KNaLiAg3P2 in No. 160; PET-MAD-S 1.6+D3(BJ) (machine-learned potential); energy of formation -0.3 eV per atom
C11H15AgCl2N2O2 in P1; r2SCAN+D3(BJ)-ATM; energy of formation -0.2 eV per atom
WCo7 in Fm-3m; DFT-PBEsol; energy of formation 0.0 eV per atom
InSbS4 in No. 2; SevenNet-l3i5 (machine-learned potential); energy of formation -0.3 eV per atom
Ti5Rh3 in No. 123; MS-B86bl (remark: doubtful: it includes the strain energy of another functional's geometry); energy of formation -0.7 eV per atom
RbIr3O6 in C2/m; MS-B86bl (remark: doubtful: it includes the strain energy of another functional's geometry); energy of formation -0.6 eV per atom
In3NAsSb in No. 8, Cm order with 56% unlike pairs; DFT (LDA) (remark: doubtful: it includes the strain energy of another functional's geometry); energy of formation 0.0 eV per atom
AsIn2AlO6 in R3; DFT (LDA) (remark: doubtful: it includes the strain energy of another functional's geometry); energy of formation -2.1 eV per atom
LiC2O2 in C2/m; MACE-MPA-0 (machine-learned potential); energy of formation -1.2 eV per atom
ScAl2P6 in P6/mmm; DFT-PBEsol; energy of formation 0.0 eV per atom
Ti6IrPd in No. 200; DFT-PBEsol; energy of formation -0.5 eV per atom
MgCd6Se5Te2 in R3m; DFT-PBEsol; energy of formation -0.6 eV per atom
CdPb4SeTe4 in No. 44; DFT (r2SCAN); energy of formation -0.5 eV per atom
BaTa2As2O11 in No. 166; DFT (r2SCAN); energy of formation -2.5 eV per atom
SnReSe4 in No. 12; r2SCAN+rVV10; energy of formation -0.3 eV per atom
In3BN2As2 in Cm; vdW-DF-cx (remark: doubtful: it includes the strain energy of another functional's geometry); energy of formation 0.0 eV per atom
Co6BGa2 in P-62m; DFT (r2SCAN) (remark: doubtful); energy of formation -0.1 eV per atom
Ag6Cu in C2/m; vdW-DF2 (remark: doubtful: it includes the strain energy of another functional's geometry); energy of formation 0.1 eV per atom
CrMn2Pt in No. 225; hybrid DFT (HSE06) (remark: doubtful: it includes the strain energy of another functional's geometry); energy of formation -0.2 eV per atom
Ti2TaMo5 in No. 131; DFT-PBEsol; energy of formation -0.1 eV per atom
LuRh2Ni in No. 123; DFT (LDA) (remark: doubtful: it includes the strain energy of another functional's geometry); energy of formation -0.4 eV per atom
LuZr8 in No. 191; MACE-MPA-0 (machine-learned potential); energy of formation 0.0 eV per atom
InSbSTe2 in No. 44; DFT (r2SCAN) (remark: doubtful: it includes the strain energy of another functional's geometry); energy of formation -0.1 eV per atom
SrAu4Sb4 in No. 87; DFT (r2SCAN) (remark: doubtful: it includes the strain energy of another functional's geometry); energy of formation -0.3 eV per atom